{"compound": "Li₄SiGeO₆", "space_group": "Cm, no. 8", "method": "DFT-r2SCAN", "remark": "doubtful: it includes the strain energy of another functional's geometry", "ΔE_mix vs. Cmc21 Li₂GeO₃ and Cmc21 Li₂SiO₃ [meV atom⁻¹]": 3.044}